Simulation summary

Calculations on CrP₂ (C2/c) with r2SCAN yield a ρ of 4.15 g/cm³, an energy relative to competing phases of 168 meV per atom, a cohesive energy of 3.68 eV per atom and an electronic density of states at the Fermi level N(E_F) of 0.21 per eV per atom.
With GW (G0W0@r2SCAN), we obtain for AlTaO4 (I41md) a calculated energy band gap of 4.94 eV.
Calculations on orthorhombic Sr₂Si (Pnma) with HSE06 yield a calculated minimum direct band gap of 0.81 eV.
Calculations on BaBr₂ (P3̄m1) with r2SCAN+rVV10 yield a magnetization M of 0.00 Bohr magnetons per atom.
Calculations on LaBN₂ (P6̄) with HSE06 yield a calculated minimum direct band gap of 1.98 eV.
Calculations on Lu₄S₅ (I4/m) (wavelength: 633, thickness: 200) with PBEsol yield a minimum principal-axis plasma energy ħω_p,min of 4.03 eV, an intermediate-to-maximum principal plasma frequency ratio of 0.77, a transparency bandwidth above the lowest plasmon energy of 0.63 eV, a reflectivity at 633 nm of 11 %, a LSPR quality factor −ε′/ε″ (λ = 633 nm) of 0.00 and a lightness in CIE L*a*b* colour space of 38.
Calculations on NaSnP (P6₃mc) with r2SCAN, of the electrons alone, at long wavelengths yield an optical index n of 2.982 and a Δn of 0.702.
Calculations on Na₃MoO₃F₃ (R3) with r2SCAN yield a ρ of 3.42 g/cm³, an energy relative to competing phases of -22 meV per atom and a cohesive energy of 4.64 eV per atom.
Calculations on IrGaGe (F4̄3m) with PBEsol yield a magnetization M of 0.00 Bohr magnetons per atom.
With r2SCAN+D4, we obtain for LaThO₂(IO₄) (Pc) a ρ of 7.36 g/cm³.
Calculations on ZrAuGa (F-43m) with PET-OMAD, Reuss's bound at 300 K (on a structure that the potential relaxed and DFT didn't) yield a Reuss bulk modulus at 300 K from a machine-learning interatomic potential of 124 GPa.
Calculations on CsBaSb (P63/mmc) (temperature: 300) with Boltzmann equation in PET-MAD, on a structure that the potential relaxed and DFT didn't yield an isotropic average of the lattice thermal conductivity κ_l at 300 K from MLP-based BTE calculations of 1.08 W m⁻¹ K⁻¹, a κ_L along the highest-κ_L direction (BTE, MLIP, 300 K) of 1.09 W m⁻¹ K⁻¹, a LTC in the most thermally resistive direction at 300 K from the phonon Boltzmann equation with MLIP force constants of 1.07 W m⁻¹ K⁻¹, a ratio of maximum to minimum directional lattice thermal conductivity at 300 K from the Boltzmann transport equation with a machine learning interatomic potential of 1.02, an average isotopically pure lattice thermal conductivity at 300 K (BTE, machine-learning potential) of 1.08 W m⁻¹ K⁻¹ and an average phonon broadening relative to mode frequency at 300 K from the BTE with a machine-learning force field of 3.7 %.
With r2SCAN, from the optical spectrum, we obtain for RbSe (P6₃/m) a free-carrier plasma energy of 2.36 eV.
Calculations on AgScMo₂O₈ (P3̄m1) with HSE06 yield a calculated energy band gap of 4.46 eV.
With r2SCAN, we obtain for Si₂O(PO₄)₂ (I4/m) a heat of formation of -2.55 eV per atom.
With r2SCAN+D4, we obtain for VTe₄I (P1̄) a volume per atom of 31.9 Å^3/atom.